Calculations on SrLaPd4In2 in P-6m2 with DFT (r2SCAN) yield a g(E_F) of 0.46 per eV per atom.
Calculations on Sc2MnGe2 in C2/m with DFT (r2SCAN) yield a g(E_F) of 0.31 per eV per atom.
Calculations on La4Ag2Au5 in P2/m with DFT (r2SCAN) yield a g(E_F) of 0.67 per eV per atom.
Calculations on Ba2Pd4CuSb3 in P-4m2 with DFT (r2SCAN) yield a g(E_F) of 0.48 per eV per atom.